DFT results

| formula | system | method | remark | result |
|---|---|---|---|---|
| gas-phase formation of SiHCl2OCH(CH3)2 and HCl from SiHCl3 and CH3CH(CH3)OH by protonolysis | - | transition-state theory with Eckart tunneling on ωB97M-V//ωB97X-D3(BJ) | this method missed its lab check on rates | log10 of the reaction efficiency k/k_coll at 100 °C in the high-pressure limit -11.6; log10 of the reaction efficiency k/k_coll at 200 °C in the high-pressure limit -10.5; log10 of the reaction efficiency k/k_coll at 300 °C in the high-pressure limit -9.8; log10 of the reaction efficiency k/k_coll at 400 °C in the high-pressure limit -9.2 |
| pristine Si0.5Ge0.5(100) with tilted dimers in a p(2×2) arrangement | reaction PCl3 → PCl2* + Cl*, 1.22 nm² periodic slab, gas held at 10 Pa | transition-state theory on rev-vdW-DF2//r2SCAN+rVV10 | this method missed its lab check on sticking probabilities; an upper limit; no saddle was found; one random arrangement of the alloy | log10 of the fraction of impinging molecules that react at 250 °C 0.0 |
| the gas-phase protolysis SiHCl3 + HN(CH3)2 → SiCl3N(CH3)2 + H2 | - | transition-state theory with Eckart tunneling on ωB97M-V//ωB97X-D3(BJ) | this method missed its lab check on rates | log10 of the reaction efficiency k/k_coll at 100 °C in the high-pressure limit -21.9; log10 of the reaction efficiency k/k_coll at 200 °C in the high-pressure limit -18.6; log10 of the reaction efficiency k/k_coll at 300 °C in the high-pressure limit -16.4; log10 of the reaction efficiency k/k_coll at 400 °C in the high-pressure limit -14.7 |
| gas-phase formation of Rh(NH2NH)(CO)2 and CH3CHCH2 from Rh(CH2CHCH2)(CO)2 and N2H4 by protonolysis | - | transition-state theory with Eckart tunneling on ωB97M-V//ωB97X-D3(BJ) | this method missed its lab check on rates | log10 of the reaction efficiency k/k_coll at 100 °C in the high-pressure limit -16.3; log10 of the reaction efficiency k/k_coll at 200 °C in the high-pressure limit -14.0; log10 of the reaction efficiency k/k_coll at 300 °C in the high-pressure limit -12.5; log10 of the reaction efficiency k/k_coll at 400 °C in the high-pressure limit -11.4 |
| gas-phase formation of Ti(HCOO)I3 and HI from TiI4 and HCOOH by protonolysis | - | transition-state theory with Eckart tunneling on ωB97M-V//ωB97X-D3(BJ) | this method missed its lab check on rates | log10 of the reaction efficiency k/k_coll at 100 °C in the high-pressure limit -8.3; log10 of the reaction efficiency k/k_coll at 200 °C in the high-pressure limit -7.5; log10 of the reaction efficiency k/k_coll at 300 °C in the high-pressure limit -6.9; log10 of the reaction efficiency k/k_coll at 400 °C in the high-pressure limit -6.5 |
| the gas-phase abstraction Cu(iPr-amd) + Cl → Cu(CH3CH(CH3)NC(CH3)NC(CH3)CH3) + HCl | iPr-amd: N,N'-diisopropylacetamidinate | transition-state theory with Eckart tunneling on ωB97M-V//ωB97X-D3(BJ) | not checked against measurements; in ωB97M-V at 300 °C it's limited by collisions, so only an upper bound; overstated, as the saddle lies below the reactants; the pair may be trapped as a complex | log10 of the reaction efficiency k/k_coll at 100 °C in the high-pressure limit 0.0; log10 of the reaction efficiency k/k_coll at 200 °C in the high-pressure limit 0.0; log10 of the reaction efficiency k/k_coll at 300 °C in the high-pressure limit 0.0; log10 of the reaction efficiency k/k_coll at 400 °C in the high-pressure limit 0.0 |
| gas-phase abstraction reaction of H atoms with ReCl5 to give ReCl4 and HCl | - | transition-state theory with Eckart tunneling on ωB97M-V//ωB97X-D3(BJ) | not checked against measurements; strong spin-orbit coupling is left out | log10 of the reaction efficiency k/k_coll at 100 °C in the high-pressure limit -3.5; log10 of the reaction efficiency k/k_coll at 200 °C in the high-pressure limit -3.3; log10 of the reaction efficiency k/k_coll at 300 °C in the high-pressure limit -3.2; log10 of the reaction efficiency k/k_coll at 400 °C in the high-pressure limit -3.0 |
| SiCl4 + SiCl2 → Si2Cl6 (insertion, gas phase) | - | transition-state theory with Eckart tunneling on ωB97M-V//ωB97X-D3(BJ) | this method missed its lab check on rates; may be far slower at low pressure | log10 of the reaction efficiency k/k_coll at 100 °C in the high-pressure limit -13.4; log10 of the reaction efficiency k/k_coll at 200 °C in the high-pressure limit -11.7; log10 of the reaction efficiency k/k_coll at 300 °C in the high-pressure limit -10.6; log10 of the reaction efficiency k/k_coll at 400 °C in the high-pressure limit -9.8 |